formula	symmetry	case	theory	remark	result	observed
ErNi2ScO5	P-1, triclinic	-	r2SCAN+U	4f levels left out	theoretical electronic band gap 2.59 eV	-
Ti8AlC4	I4/m	-	DFT-r2SCAN	-	magnetic moment 0.00 μB/atom	-
rock-salt AlP	Fm-3m	-	r2SCAN+rVV10	-	theoretical electronic band gap 0.00 eV	AlP (F-43m): band gap = 2.5 eV (0 K)
body-centered orthorhombic beryllium hydride	-	-	r2SCANh	-	theoretical minimum vertical gap between the valence and conduction bands 6.72 eV; ρ_calc 0.78 g/cm^3; energy relative to competing phases -95 meV atom⁻¹	BeH2 (amorphous): density = 0.65 g/cm³ (298 K)
Bi4OTe3IF3	P3m1	-	r2SCAN with spin-orbit coupling	-	r2SCAN+SOC band gap 0.70 eV	-
MoNSeO7	P-1, triclinic	-	r2SCAN+rVV10	-	ρ_calc 3.64 g/cm^3; energy relative to competing phases 26 meV atom⁻¹; E_coh 4.45 eV atom⁻¹	-
SrCaMoO5	P2_12_12_1, orthorhombic	-	DFT-r2SCAN	-	magnetic moment 0.00 μB/atom	-
Au2RuO6	P21/c	-	r2SCAN+rVV10	-	formation energy per atom -0.45 eV atom⁻¹	-
RuIr2O7	C2221	-	r2SCAN+rVV10	-	ρ_calc 9.51 g/cm^3; E_coh 5.11 eV atom⁻¹; DOS at the Fermi level 0.473 per eV per atom	-
NiCoMnMo4B7N7S8Cl6	P3, trigonal	-	r2SCAN+rVV10	-	maximum on-site magnetic moment 4.48 μB; magnetization 0.00 T; energy advantage of parallel spin alignment over the best alternative arrangement -2 meV per magnetic atom	-
AgCuPO4	C2/m, monoclinic	-	r2SCAN+rVV10	-	magnetic moment 0.00 μB/atom	-
GeSb2Se7	P-1, triclinic	-	r2SCAN+rVV10	-	ρ_calc 4.83 g/cm^3; energy relative to competing phases 60 meV atom⁻¹; E_coh 3.03 eV atom⁻¹	-
GaSnO2	C2/m, monoclinic	-	r2SCAN+rVV10	-	formation energy per atom -1.66 eV atom⁻¹	-
S	Pa-3	(211) surface	r2SCAN+D4	-	surface energy 0.14 J m-2	-
CuSiO3 (copper metasilicate)	Pmma, orthorhombic	double counting: following, bands: pbesol, kelvin: 600	PBEsol+DMFT at 600 K with no U on the anions	-	minimum of the magnetic-ion character at the VBM and at the CBM (DMFT, 0 if gapless or if the gap is set by a wide band) 45 %	-
Zr3N2	R-3c, rhombohedral	-	DFT-r2SCAN	-	volume per atom 14.5 Å3/atom	-